First-principles data

Crystal	Space group	System	Method	Remark	Result
zincblende ZnS	F-43m	interstitial Cr, lowest-energy structure on the migration pathway	PBEsol	not checked against measurements	isotropic principal value of the elastic dipole (positive if it expands the crystal) (charge +1, Fermi level at the valence band top) 7.3 eV
CaF2 (calcium fluoride)	Fm-3m	interstitial He, lowest-energy structure on the migration pathway	HSE06	not checked against measurements	isotropic principal value of the elastic dipole (positive if it expands the crystal) (charge 0) 1.4 eV